First-principles data

## AuCu5 (space group P-62m), (10-10) surface, 11.7 Å film
r2SCAN results
electronic DOS in a window of about ±0.2 eV centered on the Fermi energy: 0.271 states/eV per atom

## Mg4Pd2Ag3 (space group P-3m1), (10-10) surface, 15.6 Å film
PBEsol results
electronic DOS in a window of about ±0.2 eV centered on the Fermi energy: 0.377 states/eV per atom

## Au4InSnSb2 (space group I4/mmm)
optB88-vdW results
remark: doubtful
electronic DOS in a window of about ±0.2 eV centered on the Fermi energy: 0.493 states/eV per atom

## Sc5SiTe4 (space group I4/m, No. 87), (100) facet, 4.5 Å thick
HSE12s results
electronic DOS in a window of about ±0.2 eV centered on the Fermi energy: 0.437 states/eV per atom

## AlPt5 (space group P4/mmm, No. 123), (110) facet, 9.8 Å thick
PBEsol results
electronic DOS in a window of about ±0.2 eV centered on the Fermi energy: 1.066 states/eV per atom

## Ni2Fe (space group I4_1/amd, No. 141), (001) facet, 10.5 Å thick
PBEsol results
electronic DOS in a window of about ±0.2 eV centered on the Fermi energy: 0.797 states/eV per atom
max. atomic spin moment ms: 3.044 μB

## Sn5AuSb4 (space group I4/mmm, No. 139), (100) facet, 4.2 Å thick
HSE06 results
remark: doubtful
electronic DOS in a window of about ±0.2 eV centered on the Fermi energy: 0.380 states/eV per atom

## SnIn2Au2Pd3 (space group R3m, No. 160)
PBEsol results
electronic DOS in a window of about ±0.2 eV centered on the Fermi energy: 0.361 states/eV per atom

## W6Ta (space group I4/mmm, No. 139), (101) facet, 9.4 Å thick
r2SCAN+SOC results
electronic DOS in a window of about ±0.2 eV centered on the Fermi energy: 0.744 states/eV per atom

## NiAs-type CoS
PBEsol results
electronic DOS in a window of about ±0.2 eV centered on the Fermi energy: 0.780 states/eV per atom
avg. Fermi velocity vF: 3.473 10⁵ m/s

## Ga2IrRuSr (space group I-4m2, No. 119), (100) facet, 12.7 Å thick
HSE06 results
electronic DOS in a window of about ±0.2 eV centered on the Fermi energy: 0.422 states/eV per atom

## Al2Y4La (space group R-3m, No. 166), (10-11) facet, 4.5 Å thick
r2SCAN results
electronic DOS in a window of about ±0.2 eV centered on the Fermi energy: 1.317 states/eV per atom

## PdBaAs (space group P-6m2, No. 187), (11-20) facet, 6.5 Å thick
PBEsol results
electronic DOS in a window of about ±0.2 eV centered on the Fermi energy: 1.065 states/eV per atom

## V9Ir (space group C2/m), (100) surface, 6.0 Å film
PBEsol results
electronic DOS in a window of about ±0.2 eV centered on the Fermi energy: 1.500 states/eV per atom
electron spin polarization in an energy window around EF: 6.91 %
max. atomic spin moment ms: 0.560 μB

## VTi3C2Sb2 (space group P3m1, No. 156), (11-20) facet, 4.8 Å thick
HSE06 results
electronic DOS in a window of about ±0.2 eV centered on the Fermi energy: 0.335 states/eV per atom

## Nb2Hf3C3N2, (110) slab, thickness ≈ 9 Å, indices referred to the ordered cell, Ge substituted for the outermost C
BEEF-vdW results
electronic DOS in a window of about ±0.2 eV centered on the Fermi energy: 0.407 states/eV per atom

## η-Ti3N2 (space group R-3m, No. 166)
r2SCAN results
electronic DOS in a window of about ±0.2 eV centered on the Fermi energy: 0.406 states/eV per atom

## PdIrLa2 (space group P4/mmm, No. 123)
r2SCAN results
electronic DOS in a window of about ±0.2 eV centered on the Fermi energy: 0.553 states/eV per atom
avg. Fermi velocity vF: 5.287 10⁵ m/s

## RhSr2 (space group Fm-3m, No. 225), (110) facet, 10.2 Å thick
HISS results
electronic DOS in a window of about ±0.2 eV centered on the Fermi energy: 0.644 states/eV per atom

## Ga6Sr (space group P4/nbm, No. 125), (101) facet, 11.9 Å thick
r2SCAN results
electronic DOS in a window of about ±0.2 eV centered on the Fermi energy: 0.285 states/eV per atom

## ZnRh3Hf4 (space group I4/mmm, No. 139), (100) facet, 6.9 Å thick
r2SCAN+SOC results
electronic DOS in a window of about ±0.2 eV centered on the Fermi energy: 0.578 states/eV per atom

## Ir2BaB2 (space group I4/mmm, No. 139), (101) facet, 11.1 Å thick
HSE06 results
electronic DOS in a window of about ±0.2 eV centered on the Fermi energy: 0.324 states/eV per atom

## RhIrBaB2 (space group I-4m2, No. 119)
HSE06 results
electronic DOS in a window of about ±0.2 eV centered on the Fermi energy: 0.159 states/eV per atom

## Sn2In3PdCa3 (space group P-62m, No. 189), (10-10) facet, 13.1 Å thick
rev-vdW-DF2 results
remark: doubtful
electronic DOS in a window of about ±0.2 eV centered on the Fermi energy: 0.520 states/eV per atom